Simulation summary

BaLu2S4 (space group Pnma, no. 62) by r2SCAN -> rms displacement along one axis at 298 K (Ba) 0.091 Å, rms displacement along one axis at 298 K (Lu) 0.082 Å, rms displacement along one axis at 298 K (S) 0.087 Å
BaSnS2 (space group P2_1/c, no. 14) by r2SCAN+rVV10 -> rms displacement along one axis at 298 K (Ba) 0.120 Å, rms displacement along one axis at 298 K (Sn) 0.127 Å, rms displacement along one axis at 298 K (S) 0.124 Å
wurtz-stannite Ag2ZnSiS4 by r2SCAN -> rms displacement along one axis at 298 K (Ag) 0.166 Å, rms displacement along one axis at 298 K (Zn) 0.121 Å, rms displacement along one axis at 298 K (Si) 0.095 Å, rms displacement along one axis at 298 K (S) 0.110 Å
Cd3BeO4 (space group Pmn2_1, no. 31) by r2SCAN -> rms displacement along one axis at 298 K (Cd) 0.105 Å, rms displacement along one axis at 298 K (Be) 0.089 Å, rms displacement along one axis at 298 K (O) 0.099 Å
PrAsO4 (space group I41/a) by r2SCAN -> rms displacement along one axis at 298 K (Pr) 0.066 Å, rms displacement along one axis at 298 K (As) 0.061 Å, rms displacement along one axis at 298 K (O) 0.085 Å
KNaSi2O5 (space group P2_1/c, no. 14) by r2SCAN -> rms displacement along one axis at 298 K (K) 0.135 Å, rms displacement along one axis at 298 K (Na) 0.112 Å, rms displacement along one axis at 298 K (Si) 0.082 Å, rms displacement along one axis at 298 K (O) 0.107 Å
CuCoPtS4 (space group Imma, no. 74) by r2SCAN -> rms displacement along one axis at 298 K (Cu) 0.092 Å, rms displacement along one axis at 298 K (Co) 0.062 Å, rms displacement along one axis at 298 K (Pt) 0.058 Å, rms displacement along one axis at 298 K (S) 0.069 Å
langasite (space group P3, no. 143) by r2SCAN -> rms displacement along one axis at 298 K (La) 0.083 Å, rms displacement along one axis at 298 K (Ga) 0.085 Å, rms displacement along one axis at 298 K (Si) 0.079 Å, rms displacement along one axis at 298 K (O) 0.108 Å
AgHgSI (space group P2_12_12_1, no. 19) by r2SCAN+rVV10 -> rms displacement along one axis at 298 K (Ag) 0.238 Å, rms displacement along one axis at 298 K (Hg) 0.186 Å, rms displacement along one axis at 298 K (S) 0.171 Å, rms displacement along one axis at 298 K (I) 0.173 Å
SrAg2Si2 (space group I4/mmm, no. 139) by r2SCAN -> rms displacement along one axis at 298 K (Sr) 0.087 Å, rms displacement along one axis at 298 K (Ag) 0.101 Å, rms displacement along one axis at 298 K (Si) 0.087 Å
γ-germanium nitride (space group Fd-3m, no. 227) by r2SCAN -> rms displacement along one axis at 298 K (Ge) 0.050 Å, rms displacement along one axis at 298 K (N) 0.056 Å
SnF4 (space group I4/mmm) by r2SCAN+rVV10 -> rms displacement along one axis at 298 K (Sn) 0.077 Å, rms displacement along one axis at 298 K (F) 0.117 Å
bixbyite indium oxide by r2SCAN -> rms displacement along one axis at 298 K (In) 0.064 Å, rms displacement along one axis at 298 K (O) 0.074 Å
InAl2N3 (space group Cmc2_1, no. 36) by r2SCAN -> rms displacement along one axis at 298 K (In) 0.063 Å, rms displacement along one axis at 298 K (Al) 0.058 Å, rms displacement along one axis at 298 K (N) 0.063 Å
SrBi6O4(PO4)4 (space group P-1, no. 2) by r2SCAN -> rms displacement along one axis at 298 K (Sr) 0.098 Å, rms displacement along one axis at 298 K (Bi) 0.089 Å, rms displacement along one axis at 298 K (P) 0.077 Å, rms displacement along one axis at 298 K (O) 0.104 Å
Mg5CoO6 (space group C2/m, no. 12) by r2SCAN+U -> rms displacement along one axis at 298 K (Mg) 0.064 Å, rms displacement along one axis at 298 K (Co) 0.060 Å, rms displacement along one axis at 298 K (O) 0.064 Å